[r2SCAN ΔSCF on r2SCAN+rVV10 geometries] (111) facet of In2O3 in the bixbyite structure, hydroxylated to 3.4 bridging OH per nm², C atom (in C5HF6O2; bonded to O and 2 C; one of 2 alike) of reacted hexafluoroacetylacetone (enol) (split into C5HF6O2 (on In) and H (on O)), coverage = 0.56/nm2 (remark: not checked against measurements; other products may be lower): initial-state part of the C 1s shift (relative to C bonded to O and 2 C in gaseous Hhfac, a mean over 2 such atoms) = -0.85 eV
[HSE06-D3(BJ)//r2SCAN+rVV10] β-Si3N4(10-10) (NH2: 4.5 nm⁻², NH: 4.5 nm⁻²), etch step (*N)3SiF + H2O(g) → (*N)2SiF(OH) + *NH (H2O breaking the Si-N back bond), 1.32 nm² surface cell: theoretical band gap of the thin slab before the reaction step, including surface states = 4.85 eV, E_HOMO (slab, before reaction, vs. vacuum) = -5.67 eV, E_LUMO − E_vac of the slab before reaction = -0.82 eV
[HSE06-D3(BJ)//r2SCAN+rVV10] amorphous SiO2 with 4.1 OH per nm², reaction O-H* + O-La(OH)2* → (O)2La(OH)* + H2O (condensation; following O-H* + LaCp3 → O-La(C5H5)2* + CpH and then O-La(C5H5)2* + H2O → O-La(C5H5)(OH)* + CpH and then O-La(C5H5)(OH)* + H2O → O-La(OH)2* + CpH; the grafted La is bonded to two O and three OH of the surface), 1.45 nm² cell (remark: not checked against measurements; one patch of a glass that a learned potential made; other bonds change too): E_a from the initial state of the path = 0.05 eV, E_a,rev (from adsorbed products) = 0.23 eV, overall kinetic barrier (largest E_later − E_earlier over all pairs of states, counting desorption) = 0.91 eV
[HISS] α-Al2O3, Ga–H defect pair (Ga(Al)–H(i)), μ_tot(q = +1) = 0 μB, μ_tot(q = 0) = 1 μB, q = 0 in a metastable atomic configuration (remark: one charge is never the lowest (negative U); from an extrapolated curve; such barriers missed their lab check, and real ones can be far lower): classical e⁻ capture barrier (CCD curve crossing, q_initial = +1) = 0.02 eV, non-radiative electron-capture barrier by Marcus theory, starting from charge state +1 = 0.01 eV